## bare Ru(0001), reaction AlMe3 → C3H8Al* + H* (by C-H scission; AlMe3 = trimethylaluminium), 1.01 nm² cell
RPBE//r2SCAN+rVV10 results
remark: not checked against measurements; other bonds change too
reaction energy to the adsorbed products, relative to the separated reactants: -1.10 eV

## H₂O* + I* → HI* + OH* on Rh(111)
r2SCAN+rVV10//rev-vdW-DF2 results
remark: not checked against measurements; the slab's lower magnetic state isn't used
reaction energy with each species adsorbed separately: 2.09 eV

## Si(100)(2×1)-Cl, one Cl atop each dimer atom, etch step (*Si)2SiCl2 → the surface without it + SiCl2(g) (SiCl2 leaving; once the site has reacted with 1 Cl2), 1.18 nm² surface cell
r2SCAN+rVV10 results
remark: not checked against measurements; includes the strain of a crowded layer
energy change of the surface reaction up to the adsorbed products, without desorption: 1.30 eV

## reaction AlH(CH₃)₂Cl* + Ti(CH₃)Cl₂* → Ti(CH₃)₂Cl₂* + AlH(CH₃)Cl* on the Al-terminated Al₃Ti(110) surface
optB88-vdW//rev-vdW-DF2 results
remark: this method puts whole depositions too far uphill
reaction energy with each species adsorbed separately: -0.39 eV

## Mo(NH)F₄* dissociation to MoF₄* + NH* on β-Mo₂N(001) (Mo/N termination)
r2SCAN+rVV10//rev-vdW-DF2 results
remark: this method puts whole depositions too far uphill; may include the slab's own magnetism
reaction energy with each species adsorbed separately: -0.27 eV

## Al(C₂H₅)Cl(a) → Al(C₂H₅)(a) + Cl(a) on the Al-terminated (100) face of RuAl
r2SCAN+rVV10//rev-vdW-DF2 results
remark: this method puts whole depositions too far uphill
reaction energy with each species adsorbed separately: 0.63 eV

## bare anatase TiO2(001), etch step F2(g) → F (on 1 O and 2 Ti) + F (on 1 Ti) (F2 breaking its F-F bond), 1.28 nm² cell
ωB97M-V//r2SCAN+rVV10 results
remark: not checked against measurements
ΔE from the separated reactants to the product: -3.54 eV

## acac transfer from adsorbed Al(acac)(CH₃) to the Al/Rh-terminated RhAl(110) surface to leave adsorbed Al(CH₃), acac: acetylacetonate
RPBE//rev-vdW-DF2 results
remark: this method puts whole depositions too far uphill
reaction energy with each species adsorbed separately: 0.60 eV